{"formula": "wurtzite AlN", "sg": "P63mc", "case": "Pd on Al's site, neutral, 3 unpaired electrons", "xc": "HSE06", "minimum principal value of the onsite force-constant tensor Φii of the palladium atom [eV/Å²]": 11.9, "intermediate principal on-site spring constant k_mid of palladium [eV/Å²]": 12.9, "Pd self-force constant along the stiffest principal axis [eV/Å²]": 12.9}
{"formula": "3C-SiC", "sg": "F-43m", "case": "Pd on Si's site, charge +2", "xc": "PBEsol", "remark": "from a small supercell, whose images affect the defect strongly", "isotropic on-site force constant of Pd [eV/Å²]": 16.1}
{"formula": "zinc-blende GaAs", "sg": "F-43m", "case": "Pd on Ga's site, charge -1", "xc": "HSE06", "remark": "rough, as its electronic state depends on the k-points; rough, as an atom is too loosely held to be harmonic; the force constants are rough", "minimum principal value of the onsite force-constant tensor Φii of the palladium atom [eV/Å²]": 4.4, "intermediate principal on-site spring constant k_mid of palladium [eV/Å²]": 11.3, "Pd self-force constant along the stiffest principal axis [eV/Å²]": 12.2}
{"formula": "germanium", "case": "Pd_Ge, charge-neutral", "xc": "r2SCAN", "remark": "rough, as its electronic state depends on the k-points; rough, as an atom is too loosely held to be harmonic; rough, as its distortion may be an artifact of one k-point", "minimum principal value of the onsite force-constant tensor Φii of the palladium atom [eV/Å²]": 9.2, "intermediate principal on-site spring constant k_mid of palladium [eV/Å²]": 9.6, "Pd self-force constant along the stiffest principal axis [eV/Å²]": 14.2}